Simulation summary

Crystal  Space group  System  Theory  Remark  Result
AlAs  #216  As primary knock-on atom (PKA), 4 Al nearest neighbours, 144-atom supercell at 0 K, initial velocity ~3° from [-1-1-1] and 3° from the vector to one of those neighbours, aimed to miss the Al atom 2.5 Å ahead by 0.1 Å  r²SCAN molecular dynamics  -  greatest kinetic energy of any other atom (after a recoil of 6.91 eV) 3.4 eV; greatest kinetic energy of any other atom (after a recoil of 8.29 eV) 4.2 eV; greatest kinetic energy of any other atom (after a recoil of 9.95 eV) 5.2 eV; greatest kinetic energy of any other atom (after a recoil of 10.9 eV) 5.8 eV; greatest kinetic energy of any other atom (after a recoil of 11.9 eV) 6.4 eV
HfO2(001) (monoclinic, clean surface)  -  Si atom (in H7NSi3; bonded to 2 H and N, and to O of the surface; one of 2 alike) of reacted trisilylamine (split into H8NSi3 (on Hf and O) and H (on Hf)), surface concentration Γ = 0.95 nm⁻²  r²SCAN on r²SCAN+rVV10 geometries  the surface is metastable, as it has a lower form; other products may be lower  Bader charge of Si (ground state) 2.89 e; Bader charge of Si (with the core hole, counting its charge) 2.50 e; adsorbate's gain of Bader electrons with the core hole (which overstates the charge transfer) 0.34; range of the initial-state Si 2p3/2 shifts over the like atoms (highest less lowest) 0.27 eV
bare (100) surface of MgO  -  ordered monolayer of the sulfonic acid C12H26O3S (R-SO3H → RSO3* + H*, R = dodecyl, H* on a surface anion)  BEEF-vdW on rev-vdW-DF2 geometries  this kind of calculation missed its lab check  packing density with the lowest energy per molecule (out of 3.25, 3.79 and 4.55) 3.25 molecules/nm²
amorphous In-Zn oxide (In:Zn = 1:5)  -  Zn atom (bonded to 4 O; 3.38 Å from the defect) at an O vacancy holding two H (charge 0; as two H on metals; the missing O was bonded to 2 In and 2 Zn; nearest metals Zn at 2.1 Å, Zn at 2.1 Å, In at 2.2 Å, In at 2.8 Å and Zn at 3.2 Å)  r2SCAN meta-GGA  not checked against measurements; a learned potential made the glass; with the core hole its sign may differ  initial-state Zn 1s binding-energy shift (relative to its element's mean in the defect-free film) -0.05 eV; initial-state Zn 1s binding-energy shift (relative to the same atom without the defect) 0.07 eV
amorphous In-Ga-O with In:Ga = 3:1  -  metal atom (of those within 4 Å) whose 1s level changes most at an O vacancy (charge +2)  HSE06 ΔSCF on r²SCAN geometries  not checked against measurements; a learned potential made the glass; without the cell's charged background, about 0.2 eV higher per unit of positive charge; some sites aren't minima in HSE06; some sites include a lasting rearrangement of the glass  core-level In 3d binding-energy shift (relative to its element's mean in the defect-free film, lowest of 27 sites where that is In) -0.16 eV; core-level In 3d binding-energy shift (relative to its element's mean in the defect-free film, highest of 27 sites where that is In) 0.84 eV; core-level In 3d binding-energy shift (relative to its element's mean in the defect-free film, mean over the 6 sites where it's bonded to 4 O) 0.60 eV; core-level In 3d binding-energy shift (relative to its element's mean in the defect-free film, mean over the 16 sites where it's bonded to 5 O) 0.37 eV; core-level In 3d binding-energy shift (relative to its element's mean in the defect-free film, mean over the 5 sites where it's bonded to 6 O) 0.31 eV
gas-phase abstraction Rh(acac)(cod) + CH3 → Rh(cyclo[CH2CH2CHCHCH2CHCHCH])(acac) + CH4  -  acac: acetylacetonate, cod: 1,5-cyclooctadiene  ωB97X-D3(BJ)  -  C-H distance (reacting bond in the first reactant) 1.11 Å; C-H Mayer bond order (reacting bond in the first reactant) 0.94; Hirshfeld charge on the Rh in the first reactant 0.34 e; Hirshfeld charge on the C at the reaction site in the first reactant -0.07 e
AlH3(N(CH3)3) adsorbed on Ru(0001) precovered with 2.5 acac per nm²  -  1.59 nm² cell, acac: acetylacetonate  rev-vdW-DF2  this method missed its lab check on clean surfaces; it may split as it lands; the clean surface's cell may differ in width  change in adsorption energy from the clean surface (positive if weaker) 0.92 eV
Ge(111) with a single hydrogen atom chemisorbed on each first-layer germanium atom  -  etch step (*Ge)GeHF2 + HCl(g) → *GeH + GeHClF2(g) (HCl breaking the last Ge-Ge back bond), 1.25 nm² supercell  r²SCAN+rVV10  -  length of the new Ge-H bond in the product 1.54 Å
gaseous LaCp2(SH)⁺  -  doublet, cation of: bis(cyclopentadienyl)(sulfanyl)lanthanum  ωB97X-D3(BJ)  -  shortest La-C distance (center to ligand) 2.699 Å; longest La-C distance (center to ligand) 2.836 Å; La-S distance 2.798 Å; Cp-La-Cp angle 128 degrees; smallest Cp-La-S angle 84 degrees; largest Cp-La-S angle 102 degrees
reaction CH3CH2OH* → CH3CH2O* + H* on Mo(110) with 1.1 toluene per nm² preadsorbed  -  1.75 nm² surface supercell  r²SCAN+rVV10//rev-vdW-DF2  the same calculation in rev-vdW-DF2 missed its lab check on clean surfaces' barriers; the clean surface's cell may differ in width  energy of the transition state less that on the clean surface, both relative to the gas 0.06 eV
HfN  #225  germanium diffusing by the vacancy mechanism, on the N sublattice, in a pair with one N vacancy  RPBE on r²SCAN geometries  not checked against measurements; activation energies built on it missed their lab check  migration barrier (in all three dimensions) 3.41 eV; top of the highest hop in which the guest moves (above the lowest guest-vacancy pair) 3.41 eV
amorphous In-Ga-O with In:Ga = 2:1  -  O atom (bonded to 2 In and 2 Ga; 3.88 Å from the defect) at an O vacancy (charge 0; the missing O was bonded to 3 In; nearest metals In at 1.6 Å, In at 1.9 Å, In at 2.3 Å, In at 3.3 Å and In at 3.5 Å)  LAK on r²SCAN geometries  such values missed their lab check; a learned potential made the glass  quadrupole coupling C_Q of ¹⁷O -1.19 MHz
amorphous phase of In-Ga-Zn-O with 1:3:6 cation stoichiometry  -  O atom (bonded to 1 Ga and 3 Zn; 3.85 Å from the defect) at an O vacancy (charge +2; the missing O was bonded to 1 Ga and 2 Zn; nearest metals Zn at 2.3 Å, Zn at 2.4 Å, Zn at 2.9 Å, Ga at 3.0 Å and Ga at 3.1 Å)  r2SCAN meta-GGA  not checked against measurements; a learned potential made the glass; includes a lasting rearrangement of the glass; without the cell's charged background, about 0.2 eV higher per unit of positive charge; with the core hole its sign may differ  initial-state O 1s binding-energy shift (relative to its element's mean in the defect-free film) 0.19 eV; initial-state O 1s binding-energy shift (relative to the same atom without the defect) -0.07 eV
bare Cu2O(111)  -  surface Cu atom (bonded to O, and to N of the adsorbate; 0.4 Å below the adsorbate-free surface's top heavy atom; one of 2 alike) beside intact adsorbed HfCp(NMe2)3, coverage 0.81 per nm²  r²SCAN+rVV10  another termination may be more stable; the surface is metastable, as it has a lower form; partly dissociated, with a bond stretched by over 18%  bond length Cu-O 1.87 Å; bond length Cu-N (to the adsorbate) 1.94 Å
Ge-centred dangling bond with Si₂Ge back-bonds near the SiO2/Si0.5Ge0.5(001) interface with Si0.5Ge0.5 at its own relaxed lattice constant  -  0.5 Å into the Si0.5Ge0.5 from interface 2, total charge 0, reaction: Ge-H + H′2 → Ge-H′ + HH′  HISS  one path at one site in one model; the same calculation in HSE06 missed its lab check  energy of the initial state relative to the neutral passivated site alone and H2 in the gas 0.26 eV; energy of the transition state relative to the neutral passivated site alone and H2 in the gas 2.77 eV; energy of the final state relative to the neutral passivated site alone and H2 in the gas 0.26 eV
interstitial H near the interface of nitrided SiO2 on 4H-SiC(11-20)  -  0.2 Å into the 4H-SiC from interface 1, bonded to 1 N at charge +1, bonded to 1 Si at charge -1  r2SCAN meta-GGA  one site in one model; one charge is only metastable; the same calculation in HSE06 missed its lab check  transition level above valence band of 4H-SiC (+1/0) 3.51 eV
surface reaction SiH2Cl2* → SiH2Cl* + Cl* on silicon-terminated tetragonal WSi2(112) precovered with 4.0 N(CH3)2/nm²  -  1.24 nm² surface supercell  RPBE//rev-vdW-DF2  the barrier may be too high, as the path starts above the reactants' lowest state; the reactant is unbound in this method, so this means little  activation barrier from the adsorbed reactant 2.02 eV
isolated Fe(ads) at step B (triangular microfacet) of Hf(0001)  -  -  transition-state theory on PBEsol  the same calculation in r2SCAN+rVV10 missed its lab check on barriers; the adatom is metastable, as it's lower once it enters or rearranges the surface; functionals disagree on its spin; the prefactor is assumed, and may be tenfold off  rate per path of descending the step by exchange (25 °C) 3.1e+07 s⁻¹; rate per path of descending the step by exchange (100 °C) 3.6e+08 s⁻¹; rate per path of descending the step by exchange (250 °C) 6.2e+09 s⁻¹; rate per path of descending the step by exchange (400 °C) 3e+10 s⁻¹
gas-phase formation of Nb(C2H5)I4 and Al(C2H5)2I from NbI5 and Al(C2H5)3 via ligand exchange  -  -  ωB97M-V//ωB97X-D3(BJ)  -  Eckart tunneling factor at the highest transition state (100 °C) 1; Eckart tunneling factor at the highest transition state (200 °C) 1; Eckart tunneling factor at the highest transition state (300 °C) 1; Eckart tunneling factor at the highest transition state (400 °C) 1
HfZrO4  #7  carbon-on-oxygen substitution adjacent to interstitial hydrogen (C(O)–H(i)), at an O site coordinated by 2 Hf and 1 Zr (mean distance 2.11 Å), magnetic moment 1 μB in charge state +2 and 0 μB in charge state +1, metastable configuration in charge state +1  HISS  it has rearranged away from the named sites; one charge is never the lowest (negative U)  mass-weighted displacement ΔQ between the charge states (+2/+1) 2.12 amu^½ Å; largest displacement of an atom between the charge states (+2/+1) 0.22 Å
gas-phase formation of TiH2F2 and SiH3F from TiHF3 and SiH4 via ligand exchange  -  -  PW6B95-D3(BJ)//ωB97X-D3(BJ)  not checked against measurements  reaction enthalpy at 298 K 94.0 kJ/mol
h-BN  #194  beryllium-on-boron substitution adjacent to a silicon-on-boron substitution (Be(B)–Si(B)), at the measured lattice, charge -1, spin 1/2, about C1 symmetry, nucleus: N with 2 B at 1.42 to 1.43 Å and 1 Si at 1.70 Å, 1.7 Å from the atom with the most spin  r²SCAN on HSE06 geometries  this charge is never the stable one; in a test radical the isotropic part was over 25% off the all-electron value  isotropic ¹⁴N hyperfine coupling a 22.4 MHz; axial ¹⁴N hyperfine coupling b (A∥ = a + 2b) 2.72 MHz
a-Zn2SiO4  -  reaction Si-O + CH3OH → Si-OCH3 + H-O of one molecule with one Si-O bond, at one typical 1.62 Å bond of the attacked SiO4 unit, leaving O shared by 1 Si and 2 Zn, its other bonds at 120° and 141° to this one  transition-state theory on r²SCAN+rVV10  not checked against measurements; a learned potential made the glass; other bonds change too; may be several orders of magnitude too high; the search is unsure in glasses with a metal; rough, as the saddle's unstable mode wasn't resolved; leaves out any barrier to the bond's final parting; no tunnelling or back reaction  log10 of the rate per bond in s⁻¹ (in equilibrium with the gas at 1 bar, 25 °C) -42.9
RhAl  Pm-3m  Cu on Al's site  PBEsol on r²SCAN geometries  not checked against measurements  solution energy (against bulk Cu and bulk Al) 1.40 eV
six-coordinate site of α-AlF3(01-12)  -  reaction Al* + en(g) → Al(en)* (en = ethylenediamine) at a top Al atom (originally bonded to 6 F), surface unit cell of 1.92 nm²  RPBE//r²SCAN+rVV10  not checked against measurements  reaction energy of the ligand's uptake -2.27 eV
bare (0001) surface of α-Al2O3  -  Cl atom (bonded to Sn, and to Al of the surface) of intact adsorbed SnCl4, surface concentration Γ = 0.73 nm⁻²  r²SCAN ΔSCF on r²SCAN+rVV10 geometries  not checked against measurements; partly dissociated, with a bond stretched by over 18%; at best metastable, as a reacted form is lower  core-level Cl 2p3/2 binding-energy shift (relative to Cl bonded to Sn in gaseous SnCl4) -1.99 eV; initial-state part of the Cl 2p3/2 shift (relative to Cl bonded to Sn in gaseous SnCl4) -1.00 eV; final-state (screening) part of the Cl 2p3/2 shift (relative to Cl bonded to Sn in gaseous SnCl4) -0.99 eV
hydroxylated α-cristobalite SiO2(101) (single silanols, 4.9 OH/nm²)  -  band of the bend of OH bonded to Si (mixed with the Si-O stretch of OH bonded to Si; motion of the slab's own bonds; the 3rd highest in wavenumber of 3 such; one mode per cell) at the reacting site before the step B-O-H* + HfCl4 → B-O-HfCl3* + HCl (earlier: BCl3 binds at O-H and loses Cl as HCl, then H2O replaces the grafted group's Cl with OH, releasing HCl (twice)), 1.6 nm² supercell  r²SCAN+rVV10  -  share of the named motion in the band 47 %
Bi4 cluster on Pt(111)  -  most stable horizontal arrangement  r²SCAN+rVV10  -  shortest Bi-Bi distance within the cluster 3.70 Å; shortest distance to a surface Pt atom 2.63 Å; net Bader charge on the cluster 2.51 e; net Hirshfeld spin moment on the cluster 0.0 μB; adhesion energy against the free cluster frozen in this shape (positive if bound) 15.07 eV
parallel bilayer of GaSe-type AlSe on HfSe2 in AbC CaaC stacking  -  stacking order: bottom → top, anions: uppercase, in-plane lattices: strained to match  rev-vdW-DF2  not checked against measurements  electrostatic potential step (vacuum above minus below) 128.3 mV
reaction Zr(cyclo[CCHCHCHCH])* → Zr* + cyclo[CCHCHCHCH]* on Al-terminated D023-ZrAl3(110)  -  -  r²SCAN+rVV10//rev-vdW-DF2  the same calculation in rev-vdW-DF2 missed its lab check  activation barrier from the adsorbed reactant 2.48 eV
gaseous PtBr2  -  name: platinum dibromide  G0W0@ωB97X-D3(BJ)//ωB97X-D3(BJ)  not checked against measurements  binding energy of occupied level 7 (counted from the highest, with levels of like energy grouped) 11.8 eV; binding energy of occupied level 8 (counted from the highest, with levels of like energy grouped) 12.1 eV; binding energy of occupied level 9 (counted from the highest, with levels of like energy grouped) 12.1 eV; binding energy of occupied level 10 (counted from the highest, with levels of like energy grouped) 13.8 eV; binding energy of occupied level 11 (counted from the highest, with levels of like energy grouped) 14.8 eV; binding energy of occupied level 12 (counted from the highest, with levels of like energy grouped) 15.2 eV
gas-phase dissociative electron attachment e⁻ + Hf(NiPr2)(OMe)3 → Hf(NiPr2)(OMe)2⁻ + OCH3  -  -  B2GP-PLYP-D3(BJ)//ωB97X-D3(BJ)  not checked against measurements  thermochemical threshold energy at 0 K 4.95 eV